Computed values

a-In–Ga–Zn–O with cation ratio In:Ga:Zn = 1:1:2, random O atom, in the absence of defects
functional: r2SCAN with a full core hole
remark: such values missed their lab check; a learned potential made the glass
mean O K-edge onset energy of the 3 sites coordinated by 1 In and 2 Zn (at a cross section of 0.25 Mb, 1 eV broadening, aligned to the experimental ZnO peak): 531.48 eV
mean O K-edge onset energy of the 9 sites coordinated by 1 In and 3 Zn (at a cross section of 0.25 Mb, 1 eV broadening, aligned to the experimental ZnO peak): 532.04 eV
O K-edge onset for O bonded to 4 Zn (σ = 0.25 Mb, 1 eV broadening, calibrated to expt. ZnO peak, avg. of 3 sites): 532.23 eV
O K-edge XAS centroid (528–548 eV, 1 eV broadening, calibrated to the measured ZnO peak, averaged over 64 sites): 538.55 eV
centre of gravity of the oxygen K-edge X-ray absorption from 528 to 548 eV, with 1 eV broadening and the energy scale set by the measured ZnO peak, smallest of 64 site values: 537.99 eV
normalized first moment of the O K-edge XAS over 528–548 eV (1 eV broadening, energy axis aligned to the experimental ZnO peak, highest of 64 sites): 539.18 eV

a-In–Ga–Zn–O with cation ratio In:Ga:Zn = 1:4:1, O atom (of a hydroxyl; neighbours Ga at 1.97 Å (which has 4 O), Ga at 1.97 Å (5 O); H at 0.983 Å; 0.98 Å from the defect) at interstitial H (charge +1; as a hydroxyl; nearest metals Ga at 2.4 Å, Ga at 2.4 Å, Ga at 2.7 Å, In at 3.1 Å and Ga at 3.1 Å), broadened by 1 eV, energy scale aligned to the experimental peak of ZnO
functional: r2SCAN with a full core hole
remark: such values missed their lab check; a learned potential made the glass
O K-edge absorption onset at a cross section of 0.25 Mb: 533.96 eV
E_centroid (O K-edge XAS, 528–548 eV): 539.59 eV
energy of the 1st of 2 peaks in the oxygen K-edge X-ray absorption spectrum: 538.4 eV
energy of the 2nd of 2 peaks in the O K-edge XANES: 546.8 eV

low-density a-InGaZnO₄ (ρ = 5.24 g/cm³), mean spectrum of 8 random O atoms, undefected host, quenched structure no. 5, broadening width 1 eV, energies corrected to reproduce the experimental peak in ZnO
functional: r2SCAN with a full core hole
remark: such values missed their lab check; a learned potential made the glass
O K-edge absorption onset at a cross section of 0.25 Mb: 531.92 eV
E_centroid (O K-edge XAS, 528–548 eV): 538.57 eV
X-ray energy at which the O K-edge absorption has its only peak: 534.1 eV

a-In–Ga–Zn–O with cation ratio In:Ga:Zn = 3:2:1, O atom (neighbours In at 2.15 Å (which has 6 O), In at 2.19 Å (6 O), In at 2.24 Å (6 O), In at 2.56 Å (6 O)), undefected host, quenched structure no. 3, broadening width 1 eV, energies corrected to reproduce the experimental peak in ZnO
functional: r2SCAN with half a core hole
remark: such values missed their lab check; a learned potential made the glass
O K-edge absorption onset at a cross section of 0.25 Mb: 530.93 eV
E_centroid (O K-edge XAS, 528–548 eV): 538.13 eV
energy of the 1st of 3 peaks in the oxygen K-edge X-ray absorption spectrum: 532.9 eV
energy of the 2nd of 3 peaks in the O K-edge XANES: 538.1 eV
position of the 3rd of 3 oxygen K-edge X-ray absorption peaks: 547.3 eV

a-In–Ga–Zn–O with cation ratio In:Ga:Zn = 5:1:6, O atom (neighbours Zn at 1.96 Å (which has 4 O), Zn at 2.00 Å (4 O), In at 2.14 Å (5 O), In at 2.35 Å (6 O)), undefected host, quenched structure no. 5, broadening width 1 eV, energies corrected to reproduce the experimental peak in ZnO
functional: LAK with a full core hole on r2SCAN geometries
remark: such values missed their lab check; a learned potential made the glass
O K-edge absorption onset at a cross section of 0.25 Mb: 531.80 eV
E_centroid (O K-edge XAS, 528–548 eV): 538.10 eV
energy of the 1st of 2 peaks in the oxygen K-edge X-ray absorption spectrum: 534.6 eV
energy of the 2nd of 2 peaks in the O K-edge XANES: 537.4 eV

a-In–Ga–Zn–O with cation ratio In:Ga:Zn = 2:1:3, O atom (neighbours Zn at 2.01 Å (which has 4 O), Zn at 2.09 Å (5 O), In at 2.16 Å (6 O), In at 2.30 Å (6 O)), undefected host, quenched structure no. 1, broadening width 1 eV, energies corrected to reproduce the experimental peak in ZnO
functional: LAK with a full core hole on r2SCAN geometries
remark: such values missed their lab check; a learned potential made the glass
O K-edge absorption onset at a cross section of 0.25 Mb: 531.76 eV
E_centroid (O K-edge XAS, 528–548 eV): 537.87 eV
energy of the 1st of 2 peaks in the oxygen K-edge X-ray absorption spectrum: 534.0 eV
energy of the 2nd of 2 peaks in the O K-edge XANES: 537.5 eV